First-principles data

Task: estimate the MACE-MPA-0 (machine-learned potential) result for a substitutional Cd impurity at the Al site (12-fold site) in monoclinic Ir₅Al₆ (C2/m) (1/18 substitution).
Answer: ΔE_sub 2.18 eV

Q: What does LDA give for a substitutional Ca impurity at the Mg site in tetragonal MgLa₂Cu₄Si₃ (P-4m2) (1/4 substitution) (remark: doubtful: it includes the strain energy of another functional's geometry)?
A: The ΔE_sub is 0.64 eV.

Task: estimate the HSE06 result for a substitutional H impurity at the O site (site 3 of 4) in orthorhombic SrB₄O₇ (Pmn2₁) (1/28 substitution).
Answer: ΔE_sub 7.24 eV

Q: What does HSE06 give for a substitutional Ir impurity at the Nb site in orthorhombic KNbO₃ (1/6 substitution) (remark: doubtful: it includes the strain energy of another functional's geometry)?
A: The ΔE_sub is 8.43 eV.

Task: estimate the PBEsol result for a substitutional Na impurity at the Mg site in orthorhombic MgPd₃O₆ (Cmmm) (1/4 substitution).
Answer: ΔE_sub 3.23 eV

Q: What does TM give for a substitutional I impurity at the Te site (site 1 of 2) in trigonal Cd₃Hg₃S₄Te₂ (P3m1) (1/6 substitution) (remark: doubtful: it includes the strain energy of another functional's geometry)?
A: The ΔE_sub is -0.19 eV.

Q: What does r²SCAN+SOC give for a substitutional Se impurity at the P site (8-fold site) in tetragonal CsZn₄P₃ (P4/mmm) (1/12 substitution) (remark: doubtful)?
A: The ΔE_sub is 0.01 eV.

Task: estimate the PET-OMat-S (machine-learned potential) result for a substitutional Ge impurity at the As site in orthorhombic Pt₅NiAs (Pmmm) (1/4 substitution).
Answer: ΔE_sub -0.44 eV

Q: What does PBEsol give for a substitutional Cu impurity at the Al site in tetragonal Ni₃ZnAl₂ (P4/mmm) (1/8 substitution)?
A: The ΔE_sub is 1.24 eV.

Task: estimate the HSE06 result for a substitutional Mg impurity at the Nb site in beta-Nb₂C (1/18 substitution) (remark: doubtful: it includes the strain energy of another functional's geometry).
Answer: ΔE_sub 2.48 eV

Task: estimate the PET-OMat-S (machine-learned potential) result for a substitutional Nb impurity at the Zr site in tetragonal Mg₂ZrRh₄Ge (P4/mmm) (1/4 substitution).
Answer: ΔE_sub 1.31 eV

Task: estimate the rMS-RPBEl result for a substitutional Cd impurity at the Mo site in epsilon-MoO₃ (1/8 substitution) (remark: doubtful: it includes the strain energy of another functional's geometry).
Answer: ΔE_sub 9.86 eV

Task: estimate the PBEsol result for V substituting for Mo (site 2 of 4) in TiMo7 (P4/mmm) (1 in 28).
Answer: ΔE_sub -0.08 eV

Task: estimate the r2SCAN result for a substitutional Cd impurity at the Ti site in NiAs-type TiSe (P6₃/mmc) (1/18 substitution).
Answer: ΔE_sub 2.46 eV

Task: estimate the r2SCAN result for a substitutional Al impurity at the Ge site (site 2 of 2) in monoclinic SnGe₃O₈ (C2) (1/6 substitution).
Answer: ΔE_sub -0.93 eV

Task: estimate the PBEsol result for B substituting for Si (site 2 of 5) in SnSi4 (Cm) (1 in 24) (remark: doubtful).
Answer: ΔE_sub 0.56 eV

Q: What does PBEsol give for Mg substituting for In in PdCu4In (F-43m) (1 in 4)?
A: The ΔE_sub is -0.38 eV.

Task: estimate the r2SCAN result for a substitutional W impurity at the Zr site in monoclinic Hf₃Zr₂CN₄ (C2/m) (1/6 substitution).
Answer: ΔE_sub 3.08 eV

Task: estimate the HSE06 result for a substitutional As impurity at the Sb site in hexagonal Sc₂SbSe (P-6m2) (1/12 substitution).
Answer: ΔE_sub -0.93 eV

Q: What does HSE06 give for a substitutional Ge impurity at the In site (10-fold site) in hexagonal BaRh₂In₉ (P6/mmm) (1/18 substitution)?
A: The ΔE_sub is 0.74 eV.

Q: What does PET-MAD-S 1.6 (machine-learned potential) give for a substitutional Hg impurity at the Zn site in trigonal Ca₃Ni₂Zn₂Sb₄ (P-3m1) (1/6 substitution)?
A: The ΔE_sub is 0.79 eV.

Task: estimate the r²SCAN+D3(BJ)-ATM result for a substitutional Pt impurity at the Rh site in cubic KSrRhH₆ (F-43m) (1/8 substitution).
Answer: ΔE_sub 0.72 eV

Task: estimate the TM result for a substitutional N impurity at the O site in rhombohedral Ba₂LaTaO₆ (R-3) (1/18 substitution) (remark: doubtful: it includes the strain energy of another functional's geometry).
Answer: ΔE_sub 5.26 eV

Q: What does r2SCAN give for a substitutional Y impurity at the Ca site in orthorhombic Ca₂SnO₄ (Pbam) (1/8 substitution)?
A: The ΔE_sub is 0.06 eV.